{"formula": "hexagonal close-packed Ru(11-20) coated with a thin melt-quenched SiO2 film", "case": "38 atoms/nm² layer, averaged over 2 samples, 80 Å² surface cell", "xc": "r²SCAN", "remark": "a learned potential made the layer", "mean Ru-O bond length between added atoms and the substrate [Å]": 2.10, "mean Ru-Si bond length between added atoms and the substrate [Å]": 2.60}
{"formula": "3C-SiC", "sg": "F-43m", "case": "Li incorporated on the Si sublattice (Li_Si)", "xc": "HSE06", "transition level above valence band (+1/0) [eV]": 0.36, "transition level below conduction band (+1/0) [eV]": 1.87, "transition level above valence band (0/-1) [eV]": 1.22, "transition level below conduction band (0/-1) [eV]": 1.01, "transition level above valence band (-1/-2) [eV]": 1.69, "transition level below conduction band (-1/-2) [eV]": 0.54}
{"formula": "interstitial O in amorphous In-Ga-Zn oxide (In:Ga:Zn = 2:3:1)", "case": "at a site where it rests at charge 0 as a peroxide ion, with O bonded to Ga at 2.11 Å, In at 2.20 Å, In at 2.54 Å, and O bonded to Ga at 2.16 Å, In at 2.17 Å, In at 2.48 Å", "xc": "HISS", "remark": "a learned potential made the glass; not checked against measurements, and a related check on crystals missed; a single hole may be bound too weakly; one site in one model; includes a lasting rearrangement of the glass; a lower form of another sort isn't counted", "effective correlation energy U [eV]": -0.79}
{"formula": "a shorted capacitor of tetragonal (P4mm) BaTiO3 (001) between SrO-ended SrRuO3(001) electrodes", "case": "17 cation planes thick, ending in TiO2, cubic perovskite SrRuO3 strained to fit the film, abrupt single-domain model, with Zr in place of all the outermost cations at its top interface, at the top electrode", "xc": "RPBE on r2SCAN+rVV10 geometries", "remark": "the same calculation in r2SCAN+rVV10 missed its lab check; a band edge is near the Fermi level in r2SCAN+rVV10, so carriers may spill into the film; includes any change in the interface's bonding", "change in the electron barrier on polarization switching (pointing away from the electrode minus toward it) [eV]": 0.24}
{"formula": "wurtzite AlN with Mg on 16.7% of the cation sites and Si on 16.7% of the cation sites", "case": "stress-free, one quasi-random Al32Mg8Si8N48 cell, uniform polarization reversal through the layered hexagonal structure", "xc": "r²SCAN", "remark": "not checked against measurements", "switching barrier [meV per formula unit]": 253.5, "energy of the reversed state relative to the start, with the dopants left in place [meV per formula unit]": 1.1, "spontaneous polarization (half the charge switched along c) [μC/cm²]": 134.2}
{"formula": "C2H4 on amorphous SiO2 with 4.1 Si-CH3 groups/nm²", "case": "non-dissociative adsorption, θ = 0.69 nm⁻²", "xc": "rev-vdW-DF2//r2SCAN+rVV10", "remark": "not checked against measurements; one small patch, and a learned potential made the glass; at best metastable, as a reacted form is lower in r2SCAN+rVV10", "adsorption energy (negative if bound) [eV]": -0.32}
{"formula": "beta-Si3N4", "case": "As incorporated on the N sublattice (As_N), charge -3, spin 1/2, on the N site with 3 Si at a mean 1.74 Å, about C1 symmetry, nucleus: Si with 3 N at 1.86 to 1.88 Å, 2.67 Å from the atom with the most spin", "xc": "r2SCAN on HSE06 geometries", "remark": "this charge is never the stable one", "net spin on the atom (in its Voronoi cell) [electrons]": 0.114}
{"formula": "the gas-phase reaction AlMe2(vinyl) → AlMe2 + vinyl", "xc": "ωB97M(2)//PBE0-D3(BJ)", "remark": "not checked against measurements", "bond dissociation enthalpy at 298 K [kJ/mol]": 390.1}
{"formula": "CaZrO3 perovskite", "case": "coherently strained (001) film, biaxial ε_∥ = -2%, P21/m symmetry, referred to pseudocubic axes with b ≥ a", "xc": "LDA", "remark": "not checked against measurements", "lattice constant a [Å]": 3.875, "lattice constant b [Å]": 3.875, "lattice constant c [Å]": 4.016, "volume per formula unit [Å³]": 60.28, "mean bond angle at the anions that join octahedra [degrees]": 143.1, "largest deviation of a cell angle from 90° [degrees]": 2.1}
{"formula": "the Wulff shape of tetragonal (P42/nmc) HfO2", "case": "indexed on the primitive cell, with water at a chemical potential of -1.5 eV from a free molecule's energy at 0 K, built from the faces (001), (100), (101), (110), (112)", "xc": "r2SCAN+rVV10", "remark": "not checked against measurements", "area share of the (101) faces [%]": 55, "area share of the (001) faces [%]": 4, "area share of the (110) faces [%]": 15, "area share of the (100) faces [%]": 6, "area share of the (112) faces [%]": 20}
{"formula": "the sixth transition state in the aqueous cleavage of the Si-N bond of Si(NH2)2F-NHSiH3 (a cluster model of silicon nitride) by acid hydrolysis with H3O⁺", "case": "3 further explicit waters, etchant at 1 mol/L, associative path; at this point: Si-N breaks", "xc": "ωB97M-V/SMD//B3LYP-D4", "Si-N Wiberg bond order (bond to the leaving group)": 0.09, "intrinsic atomic orbital charge on the central Si [e]": 1.89, "intrinsic atomic orbital charge on the leaving N [e]": -1.01}
{"formula": "reaction Ti(N(CH3)2)4(g) + 3/2 [AlI3]2(g) + 5/2 H2(g) → Al3Ti(s) + 4 CH3NCH2(g) + 9 HI(g)", "xc": "ωB97M-V with measured sublimation enthalpies and rev-vdW-DF2's formation energy of the solid", "remark": "this method missed its lab check", "reaction enthalpy at 298 K [eV]": 13.76}
{"formula": "diamond cubic Si", "case": "substitutional Al adjacent to substitutional In (Al_Si–In_Si), charge -1, spin 1/2, about C3v symmetry, nucleus: Si with 4 Si at 2.34 to 2.36 Å, 6.17 Å from the atom with the most spin, mean of 3 alike", "xc": "DD-PBE0 on HSE06 geometries", "net spin on the atom (in its Voronoi cell) [electrons]": 0.026}
{"formula": "clean Ru(0001)", "case": "full inhibitor layer of thiophene (bound by thiophene → C4H4S*), in-plane cell area 1.57 nm², areal density of 2.5 molecules/nm²", "xc": "r2SCAN+rVV10", "remark": "a denser layer of further products may form", "mean length of the C-Ru bonds to the surface [Å]": 2.15, "mean length of the S-Ru bonds to the surface [Å]": 2.39, "mean Bader charge of a molecule's largest adsorbed fragment [e]": -0.89, "change in the cell's dipole moment from the uninhibited surface (positive if its positive end points outward) [e Å]": 1.15}
{"formula": "TiSi2", "sg": "Fddd", "case": "cleavage on the (111) plane, structure type C54, axis convention c > a > b, cut across a 0.28 Å interlayer gap, each face ending in Si atoms", "xc": "r2SCAN+rVV10 on r2SCAN geometries", "remark": "not checked against measurements", "relaxed work of separation (both faces together, in the 1×1 cell) [J/m²]": 3.74}
{"formula": "gaseous Ti(MeCp)Cl3", "case": "name: trichloro(methylcyclopentadienyl)titanium", "xc": "ωB97M-V//ωB97X-D3(BJ)", "change in the cation's energy on relaxing from the neutral's geometry [eV]": -0.40, "change in the anion's energy on relaxing from the neutral's geometry [eV]": -0.48}
{"formula": "InGaZnO4", "sg": "P2/m", "case": "antisite Zn on the Ga sublattice (Zn_Ga), Ga and Zn ordered in rows, charge 0, spin 1/2, about Cs symmetry, nucleus: Ga with 5 O at 1.88 to 2.00 Å, 1.94 Å from the atom with the most spin", "xc": "r2SCAN on HSE06 geometries", "remark": "the isotropic part lacks core polarization; in a test radical the isotropic part was over 25% off the all-electron value", "isotropic ⁶⁹Ga hyperfine coupling a [MHz]": -60.4, "axial ⁶⁹Ga hyperfine coupling b (A∥ = a + 2b) [MHz]": 0.71}
{"formula": "breaking of the In-O bond in a cluster model of In2O3, In(OH)2(H2O)-OIn(OH)2(H2O), on reaction with HF2⁻ in the aqueous phase", "case": "1 M etchant, 3 more waters treated explicitly, bond from the metal to the incoming group forms first", "xc": "PBE0-D3(BJ)/SMD//B3LYP-D4", "remark": "this method missed its lab check; the change with temperature is unreliable; the metal has fewer neighbors than in many solids, so may react far more easily than its film; the metal may hold too few waters; ωB97M-V's barriers on metals are below measured ones; forms with a further bridge, which can be much lower, were left out", "log10 of the Eyring rate per bond in s⁻¹ (80 °C, 1 mol/L of etchant)": 8.6}
{"formula": "decomposition of adsorbed CH2NCH2 to adsorbed CH2N and adsorbed CH2 on N/Ti-terminated TiN(100)", "xc": "RPBE//rev-vdW-DF2", "activation barrier from the adsorbed reactant [eV]": 1.74}
{"formula": "HfSiO4", "sg": "I41/amd", "case": "vacancy on the O sublattice (V_O), charge +2, atom: Hf with 7 O at 1.99 to 2.27 Å, 2.3 Å from the defect", "xc": "r2SCAN ΔSCF", "remark": "such values missed their lab check, which had only other elements; the frozen core may make Hf's shifts 10 to 20% too large", "core-level Hf 4f binding-energy shift (relative to the perfect crystal) [eV]": 0.84, "initial-state part of the Hf 4f shift (relative to the perfect crystal) [eV]": 0.84, "final-state (screening) part of the Hf 4f shift (relative to the perfect crystal) [eV]": 0.00}
{"formula": "gas-phase dissociation Al(OEt) → Al + OEt", "xc": "ωB97M-V//ωB97X-D3(BJ)", "remark": "not checked against measurements; a structure keeps a stray imaginary mode", "bond dissociation energy at 0 K [eV]": 5.04}
{"formula": "an O vacancy near the interface of Al2O3 on Si(001)", "case": "4.3 Å into the amorphous Al2O3 from interface 1, the upper (001) face of Si against Al2O3, at a site bonded to 3 Al", "xc": "TASK", "remark": "one site in one model; one charge is only metastable; includes a wider rearrangement of the stack; not converged with the cell's size; an unsure charge correction; a lower structure may be missing; the same calculation in HSE06 missed its lab check", "transition level above valence band of Si (+2/+1) [eV]": 1.84}
{"formula": "planar-constrained layered hexagonal phase of AlN with 4.17% of the cations replaced by Hf and 4.17% of the anions by C", "case": "fully relaxed Al46Hf2C2N46 supercell, one special quasi-random structure", "xc": "r2SCAN+rVV10", "remark": "not checked against measurements", "energy relative to the wurtzite phase [meV per formula unit]": 198.7}
{"formula": "the transition state in the aqueous cleavage of the Ge-H bond of GeH(GeH3)2-H (a cluster model of germanium) by two HF", "case": "3 further explicit waters, etchant at 1 mol/L, its parts already together, direct path with no adduct; at this point: Ge-F forms, Ge-H breaks and 4 H transfers", "xc": "ωB97M-V/SMD//B3LYP-D4", "Ge-H Wiberg bond order (bond to the leaving group)": 0.41, "intrinsic atomic orbital charge on the central Ge [e]": 0.38, "intrinsic atomic orbital charge on the leaving H [e]": -0.17, "Ge-F Wiberg bond order (forming bond)": 0.23}